Q: What does r²SCAN+D3(BJ) give for trigonal Ti₄HfS₁₀ (No. 164) (+3% biaxial strain in the (0001) plane)?
A: The out-of-plane strain ε⊥ for the (0001) orientation is -1.375 %.

Q: What does r2SCAN meta-GGA give for rhombohedral Cd₄SnSe₄Te (No. 160) (+2.4% biaxial strain in the (0001) plane)?
A: The out-of-plane strain ε⊥ for the (0001) orientation is -2.206 %.

Q: What does DFT (PBEsol) give for rhombohedral Co₄NiGe₂ (No. 166) (+0.75% biaxial strain in the (0001) plane)?
A: The out-of-plane strain ε⊥ for the (0001) orientation is -0.452 %.

Task: estimate the HSE06+D3 result for trigonal InSiTe₃ (No. 162) (-0.5% biaxial strain in the (0001) plane).
Answer: out-of-plane strain ε⊥ for the (0001) orientation 0.401 %

Task: estimate the r2SCAN meta-GGA result for Ta3Nb4Co6 (R-3m) (+0.75% biaxial strain in the (0001) plane).
Answer: out-of-plane strain ε⊥ for the (0001) orientation -0.598 %

Q: What does r2SCAN meta-GGA give for trigonal In₃BN₂P₂ (No. 156) (-3.6% biaxial strain in the (0001) plane)?
A: The out-of-plane strain ε⊥ for the (0001) orientation is 1.925 %.

Task: estimate the HSE06 hybrid DFT result for Be2BO3H (R-3c) (-3% biaxial strain in the (0001) plane).
Answer: out-of-plane strain ε⊥ for the (0001) orientation 2.530 %

Task: estimate the DFT (PBEsol) result for hexagonal Ir₃PuB₂ (No. 191) (+2.4% biaxial strain in the (0001) plane).
Answer: out-of-plane strain ε⊥ for the (0001) orientation -1.638 %

Q: What does r2SCAN meta-GGA give for rhombohedral Sn₇S₂Se₂Te₃ (No. 166) (-2.4% biaxial strain in the (0001) plane)?
A: The out-of-plane strain ε⊥ for the (0001) orientation is 2.680 %.

Task: estimate the r²SCAN+D3(BJ) result for rhombohedral V₂CAs₂ (No. 166) (+0.75% biaxial strain in the (0001) plane).
Answer: out-of-plane strain ε⊥ for the (0001) orientation -0.553 %

Q: What does r²SCAN+D3(BJ) give for trigonal TiHf₄S₅Se₅ (No. 156) (+2% biaxial strain in the (0001) plane)?
A: The out-of-plane strain ε⊥ for the (0001) orientation is -0.930 %.

Q: What does r2SCAN meta-GGA give for rhombohedral Ga₂In₂SeTe₃ (No. 160) (-3.6% biaxial strain in the (0001) plane)?
A: The out-of-plane strain ε⊥ for the (0001) orientation is 2.941 %.

Q: What does HSE06 hybrid DFT give for rhombohedral Al₅In₂Sb₆As (No. 160) (-3% biaxial strain in the (0001) plane)?
A: The out-of-plane strain ε⊥ for the (0001) orientation is 1.697 %.

Task: estimate the r2SCAN meta-GGA result for rhombohedral Hg₇Se₅Te₂ (No. 160) (+1.5% biaxial strain in the (0001) plane).
Answer: out-of-plane strain ε⊥ for the (0001) orientation -1.279 %

Task: estimate the r2SCAN meta-GGA result for rhombohedral CrNa₂O₄ (No. 148) (-0.5% biaxial strain in the (0001) plane).
Answer: out-of-plane strain ε⊥ for the (0001) orientation 0.315 %

Task: estimate the r²SCAN+D3(BJ) result for TlGaSTe (P3m1) (+3% biaxial strain in the (0001) plane).
Answer: out-of-plane strain ε⊥ for the (0001) orientation -2.404 %

Task: estimate the HSE06 hybrid DFT result for rhombohedral SnIn₂SrO₆ (No. 148) (-0.5% biaxial strain in the (0001) plane).
Answer: out-of-plane strain ε⊥ for the (0001) orientation 0.323 %

Task: estimate the r2SCAN meta-GGA result for Sc2Ti3N4 (P-3m1) (+2% biaxial strain in the (0001) plane).
Answer: out-of-plane strain ε⊥ for the (0001) orientation -0.869 %

Q: What does r2SCAN meta-GGA give for trigonal Ti₂RuO₆ (No. 149) (+0.75% biaxial strain in the (0001) plane)?
A: The out-of-plane strain ε⊥ for the (0001) orientation is -0.857 %.

Q: What does r2SCAN meta-GGA give for rhombohedral Pt₃PdSe₈ (No. 148) (+0.8% biaxial strain in the (0001) plane)?
A: The out-of-plane strain ε⊥ for the (0001) orientation is -0.928 %.

Q: What does DFT (PBEsol) give for trigonal Cu₅NiRh₄ (No. 156) (+1% biaxial strain in the (0001) plane)?
A: The out-of-plane strain ε⊥ for the (0001) orientation is -0.747 %.

Task: estimate the DFT (PBEsol) result for Fe4PtNi (P6/mmm) (-2% biaxial strain in the (0001) plane).
Answer: out-of-plane strain ε⊥ for the (0001) orientation 0.891 %

Q: What does HSE06+D3 give for trigonal Ga₂InTeSe₂ (No. 156) (+1% biaxial strain in the (0001) plane)?
A: The out-of-plane strain ε⊥ for the (0001) orientation is -0.686 %.

Q: What does r2SCAN meta-GGA give for zeta′-SnAu₅ (-3% biaxial strain in the (0001) plane)?
A: The out-of-plane strain ε⊥ for the (0001) orientation is 4.134 %.

Q: What does r²SCAN+rVV10 give for trigonal Sn₂As₂Te₅ (No. 164) (-0.5% biaxial strain in the (0001) plane)?
A: The out-of-plane strain ε⊥ for the (0001) orientation is 0.642 %.